Task: estimate the r²SCAN+rVV10 result for monoclinic C2H3BF4LiN (#14).
Answer: bulk over shear modulus 1.83, longitudinal sound speed 3.54 km/s, transverse sound speed 1.99 km/s, mean sound speed 2.22 km/s, Debye temperature 299 K and minimum lattice thermal conductivity 0.86 W/(m K)

Task: estimate the r2SCAN result for cubic NaTl2RhF6 (#225).
Answer: distance to the next valence band 0.00 eV

Q: What does r2SCAN give for tetragonal Sr4SnBi (#123)?
A: The bulk modulus is 27 GPa.

Task: estimate the r2SCAN result for GdCuOSe (P4/nmm).
Answer: electrons per atom (filled shells, Gd 5d) 1.3, band centre from the valence band top (filled shells, Gd 5d) -4.36 eV, electrons per atom (filled shells, Gd 4f) 7.1, band centre from the valence band top (filled shells, Gd 4f) -4.70 eV, electrons per atom (filled shells, Cu 3d) 9.8 and band centre from the valence band top (filled shells, Cu 3d) -2.12 eV

Q: What does r²SCAN+U+rVV10 give for orthorhombic Na5CrCl8 (#65)?
A: The nearest neighbours (Cr–Cl) is 2.37 Å and the nearest neighbours (Na–Cl) is 2.71 Å.

Task: estimate the r2SCAN result for monoclinic K3TlLa2O6 (#12).
Answer: mean Bader charge (K) 0.81 e, mean Bader charge (Tl) 1.43 e, mean Bader charge (La) 2.07 e and mean Bader charge (O) -1.34 e

Q: What does HSE06 give for orthorhombic CsTlInH (#44)?
A: The calculated band gap with spin-orbit coupling is 0.00 eV.

Q: What does r²SCAN+rVV10 give for triclinic C11H9FN2O2 (#2)?
A: The nearest neighbours (H–N) is 1.04 Å, the nearest neighbours (C–H) is 1.08 Å, the nearest neighbours (C–O) is 1.23 Å, the nearest neighbours (C–F) is 1.34 Å, the nearest neighbours (C–C) is 1.35 Å and the nearest neighbours (C–N) is 1.37 Å.

Q: What does r2SCAN give for hexagonal HfTiAs2 (#186)?
A: The elastic constant (C11) is 198 GPa, the elastic constant (C12) is 81.4 GPa, the elastic constant (C13) is 95.4 GPa, the elastic constant (C33) is 219 GPa and the elastic constant (C44) is 120 GPa.

Q: What does HSE06 give for Fe5W(PO4)6 (P1)?
A: The calculated least direct gap is 1.95 eV.

Q: What does r²SCAN+rVV10 give for monoclinic Na2SrThSe4 (#10)?
A: The volume is 27.8 Å³ per atom.

Task: estimate the r2SCAN result for tetragonal Sr2CaPt4Ga3 (#115).
Answer: interband ε2 (0.5 eV) 71, interband ε2 (0.75 eV) 50, interband ε2 (1 eV) 24, interband ε2 (1.25 eV) 22, interband ε2 (1.5 eV) 19 and interband ε2 (2 eV) 8.9